Computed values

underdense amorphous InGaZnO4 of density 5.24 g/cm³, Zn atom (bonded to 4 O; 3.61 Å from the defect) at an O vacancy (charge 0; the missing O was bonded to 2 Ga and 1 Zn; nearest metals Ga at 1.7 Å, Ga at 1.8 Å, Zn at 1.9 Å, Zn at 2.9 Å and Zn at 3.6 Å) by LAK on r2SCAN geometries (remark: such values missed their lab check; a learned potential made the glass; the sign means little, as η is near 1) -> electric quadrupole interaction constant C_Q(⁶⁷Zn) 14.4 MHz
amorphous oxide of In and Zn in the atomic ratio 1:3, Zn atom (bonded to 4 O; 3.26 Å from the defect) at interstitial H (charge -1; as H on metal; nearest metals Zn at 1.7 Å, Zn at 1.7 Å, Zn at 2.9 Å, In at 2.9 Å and Zn at 3.1 Å) by HSE06 on r2SCAN geometries (remark: such values missed their lab check; a learned potential made the glass; usually not the lowest form at this charge) -> electric quadrupole interaction constant C_Q(⁶⁷Zn) -13.9 MHz
amorphous 5:1:6 indium-gallium-zinc oxide, Zn atom (bonded to 3 O; to 4 O without the defect; 1.83 Å from the defect) at an O vacancy (charge 0; the missing O was bonded to 1 In and 3 Zn; nearest metals In at 1.5 Å, Zn at 1.8 Å, Zn at 1.9 Å, Zn at 2.6 Å and Zn at 3.0 Å) by HSE06 on r2SCAN geometries (remark: such values missed their lab check; a learned potential made the glass) -> electric quadrupole interaction constant C_Q(⁶⁷Zn) 17.5 MHz
amorphous 1:3:6 indium-gallium-zinc oxide, Zn atom (bonded to 4 O; 3.62 Å from the defect) (the lower in coupling of 2 such) at interstitial H (charge +1; as a hydroxyl; nearest metals Zn at 2.2 Å, Zn at 2.4 Å, Zn at 2.4 Å, Ga at 2.6 Å and Zn at 2.8 Å) by DFT (r2SCAN) (remark: such values missed their lab check; a learned potential made the glass; includes a lasting rearrangement of the glass; the sign means little, as η is near 1) -> electric quadrupole interaction constant C_Q(⁶⁷Zn) 25.8 MHz, quadrupolar asymmetry 0.92